Simulation summary

At the r2SCAN+rVV10 level, the reaction Ru(EtCp)2 → C14H17Ru* + H* (by C-H scission; Ru(EtCp)2 = bis(ethylcyclopentadienyl)ruthenium) at a full inhibitor layer of imidazole (bound by imidazole → C3H3N2* + ½ H2; 4.4 per nm²), less one molecule per cell, on bare ruthenium(0001) (surface cell area 1.57 nm²) (remark: not checked against measurements) shows an ETS − E(separated reactants) of -0.38 eV, a ΔE‡ (from the adsorbed state) of 0.68 eV, a TS energy on the inhibited surface relative to that on the uninhibited surface, each at its best site of 1.92 eV and an energy of the adsorbed products relative to the separated reactants of -0.44 eV. According to r2SCAN+rVV10, the reaction HfCp(NMe2)3 → C11H22HfN3* + H* (by C-H scission; HfCp(NMe2)3 = (cyclopentadienyl)tris(dimethylamido)hafnium) at a full inhibitor layer of (dimethylamino)dimethyl(octyl)silane (bound by SiMe2(nOct)(NMe2) → SiC12H28N* + ½ H2; 1.3 per nm²) on bare Cu(111) (1.48 nm² cell) (remark: not checked against measurements; the inhibitors move aside, over an unknown barrier) has an ETS − E(separated reactants) of 0.67 eV, a ΔE‡ (from the adsorbed state) of 1.44 eV and a TS energy on the inhibited surface relative to that on the uninhibited surface, each at its best site of 1.32 eV. According to HSE06-D3(BJ)//r2SCAN+rVV10, the reaction O-H* + GaCl3 → O-GaCl2* + HCl at a full inhibitor layer of (dimethylamino)trimethylsilane (bound by SiMe3(NMe2) + H* → SiC3H9* + C2H7N; 2.8 per nm²) on amorphous SiO₂ with 4.1 OH per 100 Å² of surface (surface cell area 1.45 nm²) (remark: not checked against measurements; includes a rearrangement of the surface; one patch of a glass that a learned potential made; the slab has a lower form) has an ETS − E(separated reactants) of 0.27 eV, a ΔE‡ (from the adsorbed state) of 1.03 eV, a TS energy on the inhibited surface relative to that on the uninhibited surface, each at its best site of 0.74 eV, an energy of the adsorbed products relative to the separated reactants of 0.12 eV and an overall reaction energy, separated reactants to separated products of -0.14 eV. At the optB88-vdW//r2SCAN+rVV10 level, the reaction Mo(CO)6 → Mo(CO)5* + CO* at a full inhibitor layer of butylamine (bound by BuNH2 → C4H10N* + ½ H2; 5.6 per nm²) on bare TiN(100) surface (surface cell area 1.78 nm²) (remark: not checked against measurements; from a constrained structure, not a true saddle) shows an ETS − E(separated reactants) of 3.76 eV and a TS energy on the inhibited surface relative to that on the uninhibited surface, each at its best site of 4.58 eV. At the optB88-vdW//r2SCAN+rVV10 level, the reaction HfCl4 → HfCl3* + Cl* at a full inhibitor layer of pinacolborane (bound by HBpin → BC6H12O2* + ½ H2; 2.7 per nm²) on bare tungsten(110) (surface cell area 1.48 nm²) (remark: not checked against measurements; from a constrained structure, not a true saddle; the inhibitors move aside, over an unknown barrier; the top may be a constrained point on the way into the layer) shows an ETS − E(separated reactants) of 0.53 eV and a TS energy on the inhibited surface relative to that on the uninhibited surface, each at its best site of 2.97 eV. According to optB88-vdW//r2SCAN+rVV10, the reaction O-H* + HfCl4 → O-HfCl3* + HCl at a full inhibitor layer of trichloro(propyl)silane (bound by Si(nPr)Cl3 + H* → SiC3H7Cl2* + HCl; 2.5 per nm²), less one molecule per cell, on amorphous HfO₂ with 6.7 OH per 100 Å² of surface (surface cell area 1.19 nm²) (remark: not checked against measurements; one patch of a glass that a learned potential made) has an ETS − E(separated reactants) of -0.92 eV, a ΔE‡ (from the adsorbed state) of 0.88 eV, a TS energy on the inhibited surface relative to that on the uninhibited surface, each at its best site of 0.57 eV, an energy of the adsorbed products relative to the separated reactants of -1.24 eV and an overall reaction energy, separated reactants to separated products of -0.91 eV.